{"formula": "BrI3O4Sc4", "sg": "#8", "xc": "rVV10", "effective mass of electrons [m_0]": 1.77}
{"formula": "BeTlAlSe4", "sg": "I-4", "xc": "DFT (LDA)", "effective mass of electrons [m_0]": 0.13}
{"formula": "Ga2SeS4", "sg": "C2/m", "xc": "r²SCAN+D3(BJ)", "effective mass of electrons [m_0]": 0.35}
{"formula": "Cd2HgSeTe2", "sg": "C2", "xc": "DFT (PBEsol)", "remark": "doubtful", "effective mass of electrons [m_0]": 0.26}
{"formula": "As2In2KORb", "sg": "#8", "xc": "DFT (PBEsol)", "effective mass of electrons [m_0]": 0.13}
{"formula": "As2SSc2Te5", "sg": "#160", "xc": "DFT (LDA)", "effective mass of electrons [m_0]": 2.20}
{"formula": "GaGeNaSSe3", "sg": "#1", "xc": "DFT (r2SCAN)", "effective mass of electrons [m_0]": 0.40}
{"formula": "KSSeY", "sg": "#160", "xc": "DFT (r2SCAN)", "effective mass of electrons [m_0]": 0.56}
{"formula": "BaSc2HfO6", "sg": "R3", "xc": "DFT (r2SCAN)", "remark": "doubtful", "effective mass of electrons [m_0]": 2.31}
{"formula": "AsCa2Na3Sb2Sr", "sg": "#38", "xc": "DFT (PBEsol)", "effective mass of electrons [m_0]": 0.16}
{"formula": "Cu3VS3Se", "sg": "R3m", "xc": "DFT (r2SCAN)", "effective mass of electrons [m_0]": 1.75}
{"formula": "TiRuAl2", "sg": "F-43m", "xc": "DFT (PBEsol)", "effective mass of electrons [m_0]": 0.42}
{"formula": "Ba2Cd3O6Zn", "sg": "#5", "xc": "DFT (PBEsol)", "effective mass of electrons [m_0]": 0.24}
{"formula": "Al4InN2P3", "sg": "#160", "xc": "hybrid DFT (HSE06)", "effective mass of electrons [m_0]": 0.17}
{"formula": "AlCd2NaS4", "sg": "#121", "xc": "DFT (PBEsol)", "effective mass of electrons [m_0]": 0.21}
{"formula": "ScY2AlN4", "sg": "I-4", "xc": "DFT (r2SCAN)", "remark": "doubtful", "effective mass of electrons [m_0]": 1.96}
{"formula": "BrCs2ILi2O", "sg": "#107", "xc": "DFT (r2SCAN)", "effective mass of electrons [m_0]": 0.62}
{"formula": "CsHgRbTe", "sg": "#216", "xc": "DFT (PBEsol)", "effective mass of electrons [m_0]": 0.31}
{"formula": "Ca2STe4Zn3", "sg": "#160", "xc": "hybrid DFT (HSE06)", "effective mass of electrons [m_0]": 0.17}
{"formula": "Ge2S3SbScSe2", "sg": "#8", "xc": "DFT (LDA)", "effective mass of electrons [m_0]": 0.32}
{"formula": "half-Heusler AsCoTi", "xc": "AM05", "effective mass of electrons [m_0]": 2.73}
{"formula": "AlInO3", "sg": "#148", "xc": "WC", "effective mass of electrons [m_0]": 0.27}
{"formula": "AlInSe4Sr", "sg": "#125", "xc": "DFT (PBEsol)", "effective mass of electrons [m_0]": 0.25}
{"formula": "MgZn5Se4Te2", "sg": "P3m1", "xc": "PBEsol+U", "effective mass of electrons [m_0]": 0.13}